hybrid DFT (HSE06) run on HfO2:Zr (P21/c monoclinic, Zr on 75% of cation sites) with the dopants filling neighbouring cation layers in turn, the layers normal to the b axis of the polar phase, no applied stress or strain, modeled with a Zr24Hf8O64 cell finished: mean strain-clamped static permittivity, electronic plus ionic = 18.6, minimum principal value of the static relative permittivity tensor at fixed strain = 15.7, middle principal static relative permittivity at fixed strain = 19.2, largest principal static relative permittivity ε^S = 21.0
DFT (PBEsol) run on Ruddlesden-Popper Sr3Ti2O7, (001) film at -0.5% biaxial strain, space group I4/mmm, the ideal Ruddlesden-Popper cell's axes a ≤ b, single domain at 0 K and fixed strain (remark: the same calculation in r2SCAN+rVV10 missed its lab check) finished: Tr(ε_static)/3 = 96.2, total (electronic + ionic) out-of-plane dielectric constant = 30.9, static k-value in the a direction = 129, static κ along the b axis = 129, static dielectric constant along c = 30.9
r²SCAN+rVV10 with PBEsol's Born charges and ε∞ run on rutile TiO2 with 1 Ti replaced by Ca and 2 interstitial hydrogen in a supercell of 16 formula units, minimum-energy configuration among those tried, relaxed to σ = 0, SG P1, ideal rutile axes a ≤ b, one domain, 0 K, constant strain (remark: this method missed its lab check; the rutile cell can't hold a distortion that may lower it; undoped rutile TiO2 comes out much too soft) finished: Tr(ε_static)/3 = 122, static k-value in the a direction = 108, static κ along the b axis = 98.2, static dielectric constant along c = 158
DFT (r2SCAN) run on polar orthorhombic (Pca21) HfO2 with La on 6.25% of the cation sites and compensating vacancies on 1.56% of the O sites, (001) film at +1% biaxial strain, one quasi-random Hf30La2O63 cell (remark: not checked against measurements) finished: mean strain-clamped static permittivity, electronic plus ionic = 24.0, out-of-plane static dielectric constant at fixed strain = 24.9, average high-frequency dielectric constant ε∞ = 4.67, κ along the long axis a (static, fixed strain) = 21.3, static relative permittivity εr along the b axis at constant strain = 26.0, εc at fixed strain (static, polar axis) = 24.9
DFT-LDA run on Pca2₁ ZrO2 with Lu on 6.25% and Nb on 6.25% of the cation sites, zero pressure, one Zr28Lu2Nb2O64 SQS finished: mean strain-clamped static permittivity, electronic plus ionic = 25.1, κ along the long axis a (static, fixed strain) = 21.8, static relative permittivity εr along the b axis at constant strain = 27.5, εc at fixed strain (static, polar axis) = 25.9
r²SCAN+rVV10 run on ZrO2:In,Ta (6.25 and 6.25 cat%, respectively) in the monoclinic P21/c phase, zero pressure, one Zr28In2Ta2O64 SQS finished: mean strain-clamped static permittivity, electronic plus ionic = 20.1, minimum principal value of the static relative permittivity tensor at fixed strain = 16.3, middle principal static relative permittivity at fixed strain = 21.2, largest principal static relative permittivity ε^S = 22.8
DFT (PBEsol) run on layered perovskite Sr2TiO4 (Ruddlesden-Popper type) with Sn occupying 2 of the Ti sites in every 4 formula units, lowest arrangement found, stress-free, space group P21/c, the ideal Ruddlesden-Popper cell's axes a ≤ b, single domain at 0 K and fixed strain (remark: the same calculation in r2SCAN+rVV10 missed its lab check) finished: Tr(ε_static)/3 = 24.4, static k-value in the a direction = 28.2, static κ along the b axis = 28.2, static dielectric constant along c = 16.9
DFT (PBEsol) run on monoclinic (P21/c) Hf0.5Zr0.5O2 with Ge on 6.25% of the cation sites, clamped to the polar phase's (001) plane at +2% biaxial strain, in its own lowest orientation, one quasi-random Hf15Zr15Ge2O64 cell (remark: not checked against measurements) finished: mean strain-clamped static permittivity, electronic plus ionic = 19.6, static permittivity normal to the film at fixed strain, with its long axis in the film's plane and its twofold axis in the film's plane = 22.2, average high-frequency dielectric constant ε∞ = 5.09, minimum principal value of the static relative permittivity tensor at fixed strain = 16.8, middle principal static relative permittivity at fixed strain = 19.9, largest principal static relative permittivity ε^S = 22.2
r²SCAN+rVV10 run on P42/nmc-phase ZrO2 with 6.25% Y and 3.12% Ce cation substitution, compensated by vacancies on 1.56% of the O sites, zero pressure, one Zr29Y2CeO63 SQS (remark: this method missed its lab check) finished: mean strain-clamped static permittivity, electronic plus ionic = 39.2, minimum principal value of the static relative permittivity tensor at fixed strain = 22.3, middle principal static relative permittivity at fixed strain = 44.4, largest principal static relative permittivity ε^S = 51.0
r²SCAN+rVV10 run on t-phase Hf0.5Zr0.5O2 (space group P42/nmc) with 3.12 cation% Ge, zero pressure, one Zr16Hf15GeO64 SQS (remark: this method missed its lab check; functionals disagree widely) finished: mean strain-clamped static permittivity, electronic plus ionic = 50.0, minimum principal value of the static relative permittivity tensor at fixed strain = 18.6, middle principal static relative permittivity at fixed strain = 65.6, largest principal static relative permittivity ε^S = 65.8
DFT (r2SCAN) run on m-HfO2 (space group P21/c) with substitutional V at 3.12% of cation sites and N at 1.56% of anion sites, zero pressure, one Hf31VO63N SQS finished: mean strain-clamped static permittivity, electronic plus ionic = 18.3, minimum principal value of the static relative permittivity tensor at fixed strain = 15.4, middle principal static relative permittivity at fixed strain = 19.2, largest principal static relative permittivity ε^S = 20.2
DFT (r2SCAN) run on polar orthorhombic (Pca21) ZrO2 with Ce on 6.25% of the cation sites, (001) film at -2% biaxial strain, one quasi-random Zr30Ce2O64 cell (remark: not checked against measurements) finished: mean strain-clamped static permittivity, electronic plus ionic = 25.4, out-of-plane static dielectric constant at fixed strain = 28.6, average high-frequency dielectric constant ε∞ = 5.17, κ along the long axis a (static, fixed strain) = 21.5, static relative permittivity εr along the b axis at constant strain = 26.0, εc at fixed strain (static, polar axis) = 28.6